Computed values

formula; symmetry; functional; remark; result
trigonal Re₄ZrHf; P3̄m1; DFT-r2SCAN; -; cell volume per atom 17.2 Å³ per atom
monoclinic EuCl₂·2H₂O; C2/m; r2SCAN+rVV10; the magnetic order is undecided; "maximum on-site magnetic moment 6.76 Bohr magnetons; Js 0.57 T; energy by which FM order is favored over the best competing order 0.0 meV per magnetic atom"